Simulation summary

With B3LYP-D4/C-PCM with no outer waters, we obtain for aqueous [Ce(NO3)(OH)(H2O)6]⁺ (distorted tricapped trigonal prismatic, doublet, ligand bound by 2 O; ligand, in any protonation state: nitrate) a minimum Ce–O_ligand bond length of 2.733 angstrom, a longest bond length from Ce to the ligand's O of 2.854 Å, a Ce–O(hydroxide) bond distance of 2.239 angstrom, a shortest Ce–O$_w$ bond distance of 2.604 angstrom and a largest Ce–O$_w$ bond distance of 2.679 angstrom.